First-principles data

## non-crystalline InGaZnO₄ formed by cooling at 270 kelvin per picosecond, O atom (bonded to 1 In, 1 Ga and 2 Zn; 2.74 Å from the defect) at an O vacancy (charge 0; the missing O was bonded to 1 Ga and 2 Zn; nearest metals Ga at 1.5 Å, Zn at 1.7 Å, Zn at 1.9 Å, Ga at 2.7 Å and Ga at 2.7 Å)
HSE06 on r²SCAN geometries results
remark: such values missed their lab check; a learned potential made the glass; includes a lasting rearrangement of the glass
¹⁷O quadrupole coupling C_Q (eQV_zz/h): 3.18 MHz